{"compound": "clean Ru(0001)", "system": "surface Ru atom (bonded to 2 H and 9 Ru; level with the adsorbate-free surface's top heavy atom) beside reacted H2 (split into 2 × H (on Ru)), coverage 0.99 × 10¹⁴ cm⁻²", "method": "r2SCAN on r2SCAN+rVV10 geometries", "remark": "other products may be lower", "Bader charge of Ru (ground state) [e]": 0.10, "Bader charge of Ru (with the core hole, counting its charge) [e]": -0.20}